First-principles data

According to r2SCAN meta-GGA, Y5Se6S2 (space group P4332) has a G-modulus of 20 GPa and a Young's modulus (Y) of 51 GPa.
According to r2SCAN meta-GGA, RbLa3Hf4Sb2Te2O24 (space group P1) has a magnetization M of 0.00 μ_B/atom.
At the r2SCAN meta-GGA level, rhombohedral Tl2Mg2S3 (space group R-3m) shows a crystal density of 5.57 g cm⁻³, a decomposition energy (negative if stable) of 28 meV per atom and an E_coh of 3.47 eV atom⁻¹.
According to r2SCAN meta-GGA, monoclinic Ni2Zn14Si17P31 (space group P2) (remark: the magnetic order is undecided) has a largest atomic magnetic moment of 0.35 μB, a magnetization of 0.00 T and a magnetic energy difference ΔE = E_other − EFM (lowest-energy other order) of -1 meV per magnetic atom.
At the HSE06 hybrid DFT level, cubic CaZn3Al2Ta2O12 (space group Pn-3) shows a calculated Eg of 5.64 eV.
At the r2SCAN meta-GGA level, tetragonal HfGeO4 (space group I41md) shows a hydrogenic acceptor ionization energy EA of 50.9 meV, an effective Bohr radius of a hydrogenic acceptor of 4.5 angstrom, a hydrogenic donor binding energy of 6.1 meV, an effective donor Bohr radius aD of 36.1 angstrom and a static dielectric constant for point-charge screening of 33.0.
At the r²SCAN+rVV10 level, the (11-20) surface of rhombohedral TlO(OH) (space group R3m) shows an ionization potential (IP) of 6.29 eV.
At the r2SCAN meta-GGA level, BaTi6Tc4Bi2 (space group P4/mmm) shows a calculated Eg of 0.00 eV.